1. (101) face of α-cristobalite (SiO2) bearing 4.9 single silanol groups per square nanometer, tricarbonyl(trimethylenemethane)ruthenium adsorbed, 1.63 nm² cell: transition-state theory on r2SCAN+rVV10 (remark: not checked against measurements) activation energy of non-dissociative desorption at 250 °C (Arrhenius) 0.48 eV, log10 of the pre-exponential for desorption of the adsorbed molecule without reaction, in s⁻¹, at 250 °C 16.7, log10(k_des/s⁻¹) for molecular desorption at 150 °C 11.0, log10(k_des/s⁻¹) for molecular desorption at 250 °C 12.1, log10(k_des/s⁻¹) for molecular desorption at 350 °C 12.8
2. amorphous MoO3 with 4.1 OH per nm² (a model of molybdenum's native oxide), carrying the product of O-H* + MoO2(acac)2 → O-MoO2(acac)* + Hacac, reaction MoO2(acac)* + H2 → MoHO(OH)(acac)*, 1.46 nm² cell, gas at 10 Pa: transition-state theory on r2SCAN+rVV10 (remark: not checked against measurements; a structure isn't fully relaxed; one patch of a glass that a learned potential made; the precursor's own reaction is doubtful; the product can fall back, so it assumes a further step that takes 1 s; with estimated vibrations) lg(r_net / s⁻¹) per site, competing pathways excluded, T = 150 °C -18.0, lg(r_net / s⁻¹) per site, competing pathways excluded, T = 250 °C -16.5, lg(r_net / s⁻¹) per site, competing pathways excluded, T = 350 °C -15.4, lg(r_net / s⁻¹) per site, competing pathways excluded, T = 450 °C -14.7
3. amorphous HfO2 surface with an OH density of 6.7 nm⁻², reaction Hf(NO3)4 → Hf(NO3)3* + NO3* at a full inhibitor layer of (dimethylamino)trimethylsilane (bound by SiMe3(NMe2) + H* → SiC3H9* + C2H7N; 2.5 per nm²), less one molecule per cell,, 1.19 nm² cell, gas at 10 Pa: transition-state theory on r2SCAN+rVV10 (remark: not checked against measurements; one patch of a glass that a learned potential made; the product can fall back, so it assumes a further step that takes 1 s; with estimated vibrations) lg(r_net / s⁻¹) per site, competing pathways excluded, T = 150 °C 1.0, lg(r_net / s⁻¹) per site, competing pathways excluded, T = 250 °C 1.1, lg(r_net / s⁻¹) per site, competing pathways excluded, T = 350 °C 1.0
4. clean Mo(110), reaction MoF6 → MoF4* + F* + F* at a full inhibitor layer of butylphosphonic acid (bound by BuPO3H2 → PC4H10O3* + ½ H2; 5.9 per nm²), less one molecule per cell,, 1.54 nm² cell, gas at 10 Pa: transition-state theory on r2SCAN+rVV10 (remark: not checked against measurements; each molecule is taken to wait as the bound ion; from a constrained structure, not a true saddle; its electronic state is in doubt; other bonds change too; the adsorbed precursor is ionized, so this holds only at about one per cell; the reference layer relaxed to a lower form; the top may be a constrained point on the way into the layer; with estimated vibrations) log10(ν / s⁻¹) of the reaction out of the adsorbed state at 400 °C 12.7, log10[k(400 °C)/s⁻¹] for the adsorbed precursor state reacting -7.0
5. clean Cu(111), reaction 2 PC8H18O3* → PC8H18O2* + PC8H17O3* + HO* at a full inhibitor layer of octylphosphonic acid (bound by OctPO3H2 → PC8H18O3* + ½ H2; 5.4 per nm²), 1.48 nm² cell: r2SCAN+rVV10 (remark: other bonds change too) net Bader charge of the reacting Cu atom at the TS 0.04 e, net Bader charge of the reacting P atom at the TS 2.52 e, net Bader charge of the reacting O atom at the TS -1.16 e
6. bare TiN(100), MoCl5 adsorbed on a full inhibitor layer of ethanethiol (bound by EtSH → C2H5S* + ½ H2; 5.0 per nm²), 1.78 nm² cell: transition-state theory on r2SCAN+rVV10 (remark: not checked against measurements; its electronic state is in doubt; the adsorbed precursor is ionized, so this holds only at about one per cell; with estimated vibrations) activation energy of non-dissociative desorption at 400 °C (Arrhenius) 0.87 eV, log10 of the pre-exponential for desorption of the adsorbed molecule without reaction, in s⁻¹, at 400 °C 16.8, log10(k_des/s⁻¹) for molecular desorption at 250 °C 8.4, log10(k_des/s⁻¹) for molecular desorption at 400 °C 10.3, log10(k_des/s⁻¹) for molecular desorption at 550 °C 11.5
7. bare W(110), reaction Hf(OiPr)4 → C12H27HfO4* + H* (by C-H scission; Hf(OiPr)4 = tetraisopropoxohafnium) at a full inhibitor layer of butanethiol (bound by BuSH → C4H9S* + ½ H2; 6.1 per nm²), less one molecule per cell,, 1.48 nm² cell: rev-vdW-DF2//r2SCAN+rVV10 (remark: not checked against measurements; the reference layer relaxed to a lower form) energy of the transition state with respect to the separated reactants 1.01 eV, activation barrier relative to the adsorbed state 1.66 eV, shift of the transition-state energy by the inhibitor, inhibited less uninhibited surface, each at its best site 3.78 eV, reaction energy with the products still adsorbed, referenced to the separated reactants 0.58 eV
8. amorphous Al2O3 surface with an OH density of 7.2 nm⁻², reaction O-[C8H11O2Si]* + MoCl5 → O-MoCl4* + [C8H11O2Si]Cl at a full inhibitor layer of trimethoxy(phenyl)silane (bound by SiPh(OMe)3 + H* → SiC8H11O2* + CH4O; 1.8 per nm²), less one molecule per cell,, 1.11 nm² cell: r2SCAN+rVV10 (remark: not checked against measurements; one patch of a glass that a learned potential made; the slab has a lower form) reaction energy with the products still adsorbed, referenced to the separated reactants -2.17 eV, ΔE_rxn (separated reactants → separated products) -0.34 eV